Task: estimate the r2SCAN ΔSCF on r2SCAN+rVV10 geometries result for a surface Cu atom (bonded to 9 Cu, and to N of the adsorbate; 0.1 Å above the adsorbate-free surface's top heavy atom; one of 2 alike) beside intact adsorbed Me2NNH2 on bare Cu(111) (coverage 1.14 per nm²) (remark: its lab check passed, but had no case like this).
Answer: core-level Cu 2p3/2 binding energy (from the Fermi level, calibrated to one measured line) 932.50 eV, core-level Cu 2p3/2 binding-energy shift (relative to the substrate's own line) -0.31 eV, initial-state part of the Cu 2p3/2 shift (relative to the substrate's own line) -0.32 eV and final-state (screening) part of the Cu 2p3/2 shift (relative to the substrate's own line) 0.01 eV

Q: What does HSE06 on r2SCAN+rVV10 geometries give for TiO₂ (α-PbO₂ prototype, 8 f.u.) with 1 In-for-Ti and 1 Sb-for-Ti substitutions (minimum-energy configuration among those examined, symmetry C2, at zero applied stress) (remark: not checked against measurements; the α-PbO2-type cell's phonons weren't tested)?
A: The computed band gap is 4.05 eV.

Q: What does ωB97M-V without VV10//ωB97X-D3(BJ) give for gaseous Ga(OAc)3 (name: tris(acetato)gallium)?
A: The dipole moment is 0.14 D.

Q: What does PBE0-D3(BJ)//ωB97X-D3(BJ) give for the gas-phase dissociative ionization e⁻ + GaMe(iBu) → GaMe⁺ + iBu + 2 e⁻ (remark: not checked against measurements)?
A: The thermochemical threshold energy at 0 K is 9.04 eV.

Q: What does CCSD(T)//ωB97X-D3(BJ) give for the gas-phase dissociative electron attachment e⁻ + AlMe2(SiMe3) → AlMe(SiMe3)⁻ + CH3 (remark: not checked against measurements)?
A: The thermochemical threshold energy at 0 K is 2.24 eV.

Q: What does r2SCAN+rVV10//rev-vdW-DF2 give for the reaction AlF2I* → AlFI* + F* on Al/Co-terminated CoAl(110) (remark: this method puts whole depositions too far uphill; a pose with a barely broken bond is lower; a bond is so stretched that an adsorbate may be little more than its pieces; the slab's lower magnetic state isn't used)?
A: The reaction energy (each species adsorbed separately) is -0.61 eV.

Task: estimate the r²SCAN result for a near-interface Si dangling bond with three N back-bonds at Si₃N₄ on both polar faces of Al₀.₂₅Ga₀.₇₅N (1.0 Å into the amorphous Si3N4 from interface 2, the N face, (000-1), of Al0.25Ga0.75N against Si3N4, total charge 0, reaction: among the atoms of Si• + HCl, a step that breaks N-Si and Si-H and forms N-H and Si-Cl) (remark: one path at one site in one model; a more direct path may be much lower; not checked against measurements).
Answer: energy of the transition state relative to the neutral dangling bond alone and HCl in the gas 1.15 eV

Task: estimate the r2SCAN+rVV10 result for HfCl4 adsorbed on a full inhibitor layer of iodoethane (bound by EtI → C2H4* + I* + ½ H2; 2.7 per nm²), less one molecule per cell, on clean W(110) (in-plane cell area 1.48 nm²) (remark: the inhibitors move aside, over an unknown barrier; the reference layer relaxed to a lower form).
Answer: shortest distance from the molecule's Cl to the surface's W 2.56 Å, shortest distance from the molecule's Hf to the surface's W 2.80 Å, height of the precursor's Hf above the undisturbed layer's top heavy atom 0.2 Å and net Bader charge of the adsorbed molecule -0.65 e

Task: estimate the r²SCAN result for a silicon monovacancy in calcium monosilicide (Cmcm).
Answer: relaxation volume (192-site supercell) 3.1 Å³ and distance from the vacant site to the nearest Si atom 2.45 Å

Task: estimate the RPBE ΔSCF on r2SCAN+rVV10 geometries result for a C atom (bonded to 3 H and N; the higher in binding energy of 2 such; one of 2 alike) of gaseous bis(1-dimethylamino-2-methyl-2-propoxo)germanium (Ge(dmamp)2) (single molecule in vacuum).
Answer: core-level C 1s binding energy (from the vacuum level, calibrated to one measured line) 291.04 eV and core-level C 1s binding-energy shift (relative to C bonded to 4 H in gaseous CH4) 0.20 eV

Q: What does r²SCAN give for Mg on Si's site at the Frank partial of interstitial type in Si (Fd-3m) (Burgers vector 1/3⟨111⟩, line along ⟨110⟩, fault plane (111), core structure: 5/7 ring, with every atom fourfold, one defect per 15.4 Å of line) (remark: this method missed its lab check)?
A: The binding energy to the dislocation (positive if they attract, Fermi level at mid-gap, charge 0 at the core and -1 in the bulk) is 2.55 eV and the binding energy to the dislocation (positive if they attract, charge 0) is 2.67 eV.

Q: What does transition-state theory on rev-vdW-DF2//r2SCAN+rVV10 give for the reaction O-[C5H13O2Si]* + MoO2Cl2 → O-MoOCl2(O[C5H13O2Si])* at a full inhibitor layer of trimethoxy(propyl)silane (bound by Si(nPr)(OMe)3 + H* → SiC5H13O2* + CH4O; 2.3 per nm²) on hydroxylated (1̄11) surface of monoclinic ZrO₂, with 4.5 bridging OH groups per nm² (in-plane cell area 1.33 nm², pressure of the gas 10 Pa) (remark: not checked against measurements; from a constrained structure, not a true saddle; other bonds change too; the product can fall back, so it assumes a further step that takes 1 s; the true top may be higher; with estimated vibrations)?
A: The log10 of the net rate per site in s⁻¹, ignoring competing reactions (250 °C) is -14.3, the log10 of the net rate per site in s⁻¹, ignoring competing reactions (400 °C) is -14.4 and the log10 of the net rate per site in s⁻¹, ignoring competing reactions (550 °C) is -14.4.